First-principles data

| crystal | symmetry | case | functional | remark | result |
|---|---|---|---|---|---|
| strontium orthosilicate (Sr2SiO4) | Fddd, orthorhombic | (001) facet, 9.7 Å thick | HISS | - | valence band maximum below the vacuum level 7.41 eV |
| As3Ca4Cd2PZn2 | Pm, monoclinic | - | HSE06 hybrid DFT | - | mean nearest-neighbour (NN) distance of phosphorus for a coordination number of 7 2.821 angstrom; mean nearest-neighbour (NN) distance of arsenic for a coordination number of 7 2.869 angstrom |
| Mn3Nb2Ta(110) surface | P4/mmm, tetragonal | 8.6 Å thick | PET-OMat-S (machine-learned potential) | - | surface energy per unit area 2.50 J/m2 |
| N2SbU2 | I4/mmm, tetragonal | - | PBEsol+D3(BJ)-ATM | - | magnetic moment 0.60 μ_B/atom |
| Ge3Sn | Pmm2, orthorhombic | V_Sn^×, in the tin-rich limit, using a cell of 32 atoms | r2SCAN meta-GGA | - | formation energy 2.30 eV |
| Au2SrYZn2(11-20) surface | P-3m1, trigonal | 6.8 Å thick | HSEsol | - | calculated electronic band gap 0.00 eV |
| Cd7S5Se2 | I-4m2, tetragonal | Sb_Se, 1-in-4 replacement | r2SCAN meta-GGA | doubtful | ΔE_sub 2.39 eV |
| Ge2LaMgPd2 | - | slab model of the (10-10) surface, about 8 Å thick, orientation given in the ordered crystal's axes, with platinum in place of the outermost palladium | HSE06 hybrid DFT | - | near-Fermi-level density of states (DOS, window half-width ≈ 0.2 eV) 0.342 states/eV per atom |
| AsPd5Pt | P4/mmm, tetragonal | Si_As, 1-in-4 replacement | SOGGA | - | near-Fermi-level density of states (DOS, window half-width ≈ 0.4 eV) 0.874 states/eV per atom |
| Ge9Sn | I-4m2, tetragonal | V_Ge^× (site 1 of 5), in the germanium-rich limit, using a cell of 30 atoms | MS2 | doubtful: it includes the strain energy of another functional's geometry | formation energy 2.79 eV |
| AcCaO6Os | P312, trigonal | Br_O, 1-in-18 replacement | HSE06 hybrid DFT | - | cell spin magnetic moment 4 μ_B; maximum atom-resolved spin moment 1.002 μ_B |
| ZrAu2Al2 | - | (100) film, about 8 Å thick, with Sn for the outermost Al | HSE06 hybrid DFT | - | near-Fermi-level density of states (DOS, window half-width ≈ 0.2 eV) 0.410 states/eV per atom |
| CIn5N3P | Cm, monoclinic | - | DFT (PBEsol) | doubtful: the cells may differ in a second way, such as a distortion that only some of them made, so their differences needn't come from the stated change | average volume per atom 15.2 Å³ per atom |
| Al5Ga6InO18 | P1, triclinic | - | DFT (PBEsol) | - | optical absorption threshold at 10 per micron 4.359 eV; R(589 nm) 8.648 %; refractive index at 589 nm 1.833; 589 nm extinction coefficient 0.000; refractive index at 193 nm 1.847; 193 nm extinction coefficient 0.474 |
| As4Au2Ba3Zn2 | P-3m1, trigonal | Co_Au, 1-in-6 replacement | r2SCAN meta-GGA | - | cell spin magnetic moment 2 μ_B; maximum atom-resolved spin moment 1.811 μ_B |
| DyGaIn3Ti2 | Fmm2, orthorhombic | - | PET-OMat-S (machine-learned potential) | - | average volume per atom 20.9 Å³ per atom |
| RbSTl | P3m1, trigonal | - | HSE06 hybrid DFT | - | calculated widest DOS gap near the Fermi level EF 2.130 eV; calculated HOMO-LUMO energy gap ΔEHL 2.130 eV |
| CaSn2Bi2 | Cmcm | - | DFT (PBEsol) | - | ΔHf -0.34 eV per atom |
| B2CIr2La(100) surface | I4/mmm, tetragonal | 7.7 Å thick | v2-sregTM | - | calculated electronic band gap 0.00 eV |
| LaYIn6 | P4/mmm | Al substituting for In (next to 8 In, 2 La and 2 Y), 1 in 24 | HSE06 hybrid DFT | - | ΔE_sub 0.36 eV |
| Na2S4SnZn | I-42m, tetragonal | - | PET-MAD-S 1.6 (machine-learned potential) | - | compression modulus 41 GPa |
| Ag2CdPbTe4 | Fmm2, orthorhombic | - | DFT (PBEsol) | - | near-Fermi-level density of states (DOS, window half-width ≈ 0.4 eV) 0.363 states/eV per atom |
| InN2Sc(11-20) surface | P3m1, trigonal | 3.6 Å thick | r²SCAN+D3(BJ)-ATM | doubtful: it includes the strain energy of another functional's geometry | surface energy per unit area 1.62 J/m2 |
| Ge3Si4Sn | Cmm2, orthorhombic | V_Sn^×, relative to the pure elements, supercell of 32 atoms | DFT-LDA | doubtful: it includes the strain energy of another functional's geometry | formation energy 3.34 eV |